{"formula": "cuprite Cu₂O", "case": "nitrogen atom occupying an oxygen lattice site (NO)", "xc": "r²SCAN", "remark": "the spin is unsure", "unpaired electrons (charge +1)": 2, "unpaired electrons (charge -1)": 0.0}
{"formula": "m-ZrO₂", "case": "strontium atom occupying a zirconium lattice site (SrZr)", "xc": "r²SCAN", "unpaired electrons (charge 0)": 0.0, "unpaired electrons (charge -1)": 1, "unpaired electrons (charge -2)": 0.0}
{"formula": "4H-SiC", "case": "interstitial argon atom (Arᵢ)", "xc": "r²SCAN", "remark": "the spin is unsure; a lower state may be missing", "unpaired electrons (charge +2)": 0.0, "unpaired electrons (charge +1)": 1, "unpaired electrons (charge 0)": 0.0, "local moment on the Ar atom (charge +1, in its PAW sphere) [μB]": 0.07}
{"formula": "ordered Hf₀.₅Zr₀.₅O₂", "sg": "Cmmm", "case": "yttrium atom occupying a hafnium lattice site (YHf)", "xc": "r²SCAN", "unpaired electrons (charge 0)": 1, "unpaired electrons (charge -1)": 0.0}
{"formula": "Si", "case": "niobium on a lattice site (NbSi)", "xc": "r²SCAN", "remark": "the spin is unsure", "unpaired electrons (charge +1)": 0.0, "unpaired electrons (charge 0)": 1, "unpaired electrons (charge -1)": 2, "local moment on the Nb atom (charge 0, in its PAW sphere) [μB]": 0.69, "local moment on the Nb atom (charge -1, in its PAW sphere) [μB]": 1.14}
{"formula": "AlN", "case": "boron atom occupying a nitrogen lattice site (BN)", "xc": "r²SCAN", "remark": "the spin is unsure", "unpaired electrons (charge -2)": 0.0}
{"formula": "β-Si₃N₄", "sg": "P6₃/m", "case": "gold atom occupying a silicon lattice site (AuSi)", "xc": "r²SCAN", "remark": "the spin is unsure", "unpaired electrons (charge -2)": 1, "unpaired electrons (charge -3)": 0.0, "local moment on the Au atom (charge -2, in its PAW sphere) [μB]": 0.38}
{"formula": "AlAs", "case": "interstitial boron atom (Bᵢ)", "xc": "r²SCAN", "remark": "the spin is unsure; a lower state may be missing; the guest may have taken a host atom's site", "unpaired electrons (charge +3)": 0.0}
{"formula": "2H-WSe₂", "case": "gold atom occupying a tungsten lattice site (AuW)", "xc": "r2SCAN+rVV10", "remark": "the spin is unsure", "unpaired electrons (charge +1)": 0.0, "unpaired electrons (charge 0)": 1, "local moment on the Au atom (charge 0, in its PAW sphere) [μB]": 0.02}
{"formula": "alpha-Al₂O₃", "case": "interstitial argon atom (Arᵢ)", "xc": "r²SCAN", "remark": "the spin is unsure; a lower state may be missing; the guest may have taken a host atom's site", "unpaired electrons (charge +2)": 0.0}
{"formula": "FeSi-type RuSi", "case": "chlorine atom occupying a silicon lattice site (ClSi)", "xc": "r²SCAN", "unpaired electrons (charge +1)": 0.0, "unpaired electrons (charge 0)": 1, "local moment on the Cl atom (charge 0, in its PAW sphere) [μB]": 0.01}
{"formula": "bromellite (BeO)", "case": "germanium atom occupying a beryllium lattice site (GeBe)", "xc": "r²SCAN", "unpaired electrons (charge -4)": 0.0, "local moment on the Ge atom (charge +1, in its PAW sphere) [μB]": 0.27, "local moment on the Ge atom (charge -1, in its PAW sphere) [μB]": 0.35, "local moment on the Ge atom (charge -3, in its PAW sphere) [μB]": 0.32}